Simulation summary

Calculations on orthorhombic In3P2As (#25) with r2SCAN yield a ΔHf of -0.37 eV/atom.
Calculations on monoclinic Cr8C7P (#5) with PBEsol yield a ΔHf of 0.20 eV/atom.
With SevenNet-0 (machine-learned potential), we obtain for MnCrIr6 (P-6m2) a ΔHf of -0.21 eV/atom.
Calculations on trigonal RbIrPoO6 (#149) with HSE06 yield a ΔHf of -0.79 eV/atom.
Calculations on orthorhombic intermetallic BaSrPd2Pb6 (#38) with LDA (remark: doubtful: it includes the strain energy of another functional's geometry) yield a ΔHf of -0.45 eV/atom.
With optB86b-vdW, we obtain for tetragonal intermetallic Ni2AuCu (#99) (remark: doubtful: it includes the strain energy of another functional's geometry) a ΔHf of 0.07 eV/atom.
With HSE06, we obtain for orthorhombic La3Mn2N5 (lanthanum manganese nitride) (#71) (remark: not the ground state; doubtful: it includes the strain energy of another functional's geometry) a ΔHf of -0.86 eV/atom.
With r2SCAN+D3(BJ), we obtain for a sheet of monoclinic WMoVSe6 (tungsten molybdenum vanadium selenide) (#8) (1 layer) a ΔHf of -0.63 eV/atom.
With HSE06, we obtain for monoclinic Lu2TaNbO8 (lutetium tantalum niobium oxide) (#5) a ΔHf of -3.35 eV/atom.
Calculations on trigonal SnGeTe3 (#162) with r2SCAN+rVV10 yield a ΔHf of -0.16 eV/atom.
With SevenNet-l3i5 (machine-learned potential), we obtain for tetragonal uranium(IV) oxysulfide (#129) a ΔHf of -2.39 eV/atom.
With r2SCAN+SOC, we obtain for cubic intermetallic Sc2Pd (#227) a ΔHf of -0.69 eV/atom.